First-principles data

With DFT (r2SCAN), we obtain for BeMg2SeS2 (space group Cm) a formation energy per atom of -1.36 eV atom⁻¹.
Calculations on the yttrium cobalt antimonide YCoSb2 (space group P4/nmm, No. 129) with DFT (LDA) yield a DOS within ~0.2 eV of E_F of 0.629 states/eV per atom, a spin polarization near E_F of 3.14 % and a highest spin moment of any atom of 0.779 Bohr magnetons.
Calculations on La on a lattice site (14-fold site) in omega-phase Ti (5.56% La) with hybrid DFT (HSE06) yield a DOS within ~0.4 eV of E_F of 0.697 states/eV per atom.
With DFT (PBEsol), we obtain for Cl on the P site in yttrium ruthenium phosphide YRu4P12 (space group Im-3, No. 204) (1 in 24) a DOS within ~0.4 eV of E_F of 0.120 states/eV per atom.
With r2SCAN+rVV10, we obtain for the (11-20) surface of RaCoO6At (space group P312) (5.2 Å film) an electron affinity of 4.93 eV.
With hybrid DFT (HSE06), we obtain for Na on the Ta site in WC-type TaN (1 in 18) a DOS within ~0.4 eV of E_F of 0.149 states/eV per atom.
With SevenNet-l3i5 (machine-learned potential), we obtain for Fe on the Ni site (site 1 of 2) in Ni3AgAl4 intermetallic (space group P4/mmm, No. 123) (1 in 12) a ΔE_sub of 0.25 eV.
With DFT (r2SCAN), we obtain for Ru substituting for Re in Cs3ReO4 (space group Imm2) (1 in 4) a total spin magnetic moment of the cell of 1 Bohr magnetons and a highest spin moment of any atom of 0.532 Bohr magnetons.